Simulation summary

CdMnS2 (Pmn21, #31), (100) face, 6.1 Å film by SevenNet-l3i5 (machine-learned potential) → surface formation energy 0.34 J/m^2
m-hafnium oxide, (001) face, 7.8 Å film by MACE-MPA-0 (machine-learned potential) → surface formation energy 1.11 J/m^2
TiCrSe2 (P-3m1, #164), (11-20) face, 7.1 Å film by PBE (remark: doubtful: it includes the strain energy of another functional's geometry) → surface formation energy 0.46 J/m^2
B1 germanium carbide, (001) face, 10.9 Å film by r2SCAN (remark: doubtful: it includes the strain energy of another functional's geometry) → surface formation energy 0.79 J/m^2
CuS2 (Pnnm), (100) surface, 11.8 Å film by SevenNet-0 (machine-learned potential) → surface formation energy 0.33 J/m^2
CoNi2Al3 (Cmmm), (100) surface, 6.1 Å film by PBE (remark: doubtful: it includes the strain energy of another functional's geometry) → surface formation energy 1.65 J/m^2
HfZrC2 (P4/mmm), (110) surface, 4.7 Å film by LDA (VWN) (remark: doubtful: it includes the strain energy of another functional's geometry) → surface formation energy 2.12 J/m^2
ε-tantalum nitride (P-62m, #189), (10-10) face, 16.5 Å film by AM05 (remark: doubtful: it includes the strain energy of another functional's geometry) → surface formation energy 3.10 J/m^2
CaCu2Si2 (I4/mmm, #139), (100) face, 8.1 Å film by PBE → surface formation energy 1.20 J/m^2
Nb3W2Mo (P3m1, #156), (11-20) face, 6.8 Å film by LDA (remark: doubtful: it includes the strain energy of another functional's geometry) → surface formation energy 3.12 J/m^2
ordered Sc0.8In0.2N (I4/mmm, #139), (110) face, 4.5 Å film by PBEsol → surface formation energy 1.19 J/m^2
ordered GaAs0.8Sb0.2 (Cm, #8), (010) face, 8.1 Å film by PBEsol → surface formation energy 0.62 J/m^2
AgCu (R-3m), (11-20) surface, 5.5 Å film by EAM (force field) → surface formation energy 1.27 J/m^2
GaInAsBi (R3m, #160), (11-20) face, 4.5 Å film by PBEsol (remark: doubtful: it includes the strain energy of another functional's geometry) → surface formation energy 0.41 J/m^2
WRuO4 (P-421m, #113), (001) face, 5.7 Å film by PBEsol → surface formation energy 1.73 J/m^2
Pt3Pd2 (C2/m, #12), (001) face, 13.1 Å film by r2SCAN (remark: doubtful: it includes the strain energy of another functional's geometry) → surface formation energy 1.81 J/m^2
titanium dioxide(B), (100) face, 11.7 Å film by MACE-MPA-0 (machine-learned potential) → surface formation energy 0.66 J/m^2; vs experiment: TiO2 (rutile, P42/mnm): mean surface energy 2.2 J/m² (anhydrous surface)
CaMg (Cmmm, #65), (100) face, 3.9 Å film by PBE → surface formation energy 0.59 J/m^2
SiC (Cm), (010) surface, 8.4 Å film by Tersoff (force field) → surface formation energy 0.89 J/m^2; vs experiment: SiC (phase not stated): mean surface energy 2.8 J/m² (ceramic)
ScTaC2 (R-3m, #166), (11-20) face, 7.9 Å film by PET-MAD-S 1.6 (machine-learned potential) → surface formation energy 3.39 J/m^2
α-titanium(III) oxide, (0001) face, 9.3 Å film by PBE (remark: doubtful: it includes the strain energy of another functional's geometry) → surface formation energy 1.59 J/m^2
TiGeO4 (Cmmm, #65), (010) face, 6.4 Å film by PBE (remark: doubtful: it includes the strain energy of another functional's geometry) → surface formation energy 0.55 J/m^2
AuCu3-type ScIn3, (111) face, 5.1 Å film by LDA (remark: doubtful: it includes the strain energy of another functional's geometry) → surface formation energy 0.92 J/m^2
ordered PbSe0.6Te0.4 (C2/m, #12), (100) face, 6.5 Å film by PW91 (remark: doubtful: it includes the strain energy of another functional's geometry) → surface formation energy 0.39 J/m^2